Simulation summary

ωB97M-V//r2SCAN+rVV10 run on amorphous AlF3, reaction AlI2* + F* + HI(g) → AlI3* + HF(g) at a top Al atom (originally bonded to 5 F), cell area 1.39 nm² (remark: not checked against measurements; a state may be metastable; one site of one small amorphous model) finished: ΔE_uptake of the ligand = 1.52 eV
rev-vdW-DF2//r2SCAN+rVV10 run on amorphous Al2O3 with 7.2 F/nm², reaction AlBr* + F* + SiBr4(g) → AlBr2* + SiFBr3(g) at a top Al atom (originally bonded to 2 O and 2 F), cell area 1.11 nm² (remark: not checked against measurements; a state may be metastable; one patch of a glass that a learned potential made; the surface is metastable, as it has a lower form) finished: ΔE_uptake of the ligand = -0.14 eV
r2SCAN+rVV10 run on fluorinated m-HfO2(-111) with 18.3 F/nm², reaction Hf* + CO(g) → Hf(CO)* at a top Hf atom (originally bonded to already come out onto the surface, 6.3 Å from its site, and has 6 F), reconstructed surface, 1.31 nm² cell (remark: not checked against measurements; a state may be metastable; the surface has many rebuilt forms, and lower ones may exist; the surface is metastable, as it has a lower form) finished: ΔE_uptake of the ligand = -0.35 eV